Computed values

## a-SiO₂ surface at a coverage of 4.1 OH/nm², band of the rock of CH3 bonded to N (mixed with the umbrella of CH3 bonded to Si; the highest in wavenumber of 4 such; one mode per cell) at the reacting site before the step O-H* + O-SiMe2(NMe2)* → (O)2SiMe2* + HNMe2 (earlier: SiMe2(NMe2)2 binds at O-H and loses NMe2 as HNMe2), 1.5 nm² per periodic cell
rev-vdW-DF2 results
remark: not checked against measurements; one small patch, and a learned potential made the glass
per-cell infrared absorption intensity for light polarized normal to the surface: 2.5 km/mol

## H/Si(110) (H-capped everywhere but the reacting site), band of the Si-C stretch of CH3 bonded to Si (mixed with the wag of SiH2 bonded to C and Si; one mode per cell) at the reacting site before the step SiH2CH3* → SiH* + CH4(g) (at two bonded surface atoms (Si-SiH2CH3 and Si-H)), 1.3 nm² per periodic cell
PBEsol results
remark: not checked against measurements; rough, from few k-points
sum of the two in-plane components of the infrared intensity per cell: 0.2 km/mol